DFT results

| Crystal | Symmetry | Theory | Remark | ΔH_mix relative to MgHfRhGa (F-43m) and MgZrRhGa (F-43m) [meV/atom] |
|---|---|---|---|---|
| Mg2HfZrRh2Ga2 | P-4m2 | HSE06 | doubtful: it includes the strain energy of another functional's geometry | -0.236 |
| Mg4HfZr3Rh4Ga4 | P-43m | WC | doubtful: it includes the strain energy of another functional's geometry | -0.107 |